Simulation summary

compound; system; method; remark; result
Ag(111) on MgTiO3(10−14) (ilmenite structure); -; r2SCAN+rVV10 with HSE06 band edges; -; Schottky barrier to the conduction band 1.23 eV
P63/mmc Ti3Al(0001) on P-3m1 Sm2O2S(0001); -; r2SCAN+rVV10 with HSE06 band edges; "this method failed a lab check: a barrier's change between two metals on one substrate; 4f levels left out"; "Schottky barrier to the conduction band 0.55 eV; Schottky barrier to the valence band 3.38 eV"
hydrogen in an interstitial site at the 4H-SiC(0001)/TiC(111) interface; at a coverage of 3.05 × 10¹⁴ atoms cm⁻²; r2SCAN; "a nearly equal site gives another shift; the cell has a built-in field; a lone dopant may differ; an idealized interface; this method failed its lab check on Si and Ge"; "barrier height for electrons (ΦB,n) 1.01 eV; Schottky barrier height for holes 1.59 eV"
interstitial H at the TiSi(010)/Si(110) interface; at a coverage of 1.59 × 10¹⁴ atoms cm⁻²; HSE06; "an idealized interface; the same calculation in r2SCAN failed its lab check"; "barrier height for electrons (ΦB,n) 0.50 eV; Schottky barrier height for holes 0.65 eV"